DFT results

Task: estimate the r2SCAN+rVV10 result for tetragonal Ag2CuSbS4 in No. 82.
Answer: D_calc 4.98 g/cm^3, E_compound − E_competing phases 29 meV per atom and crystal binding energy relative to isolated atoms 3.39 eV atom⁻¹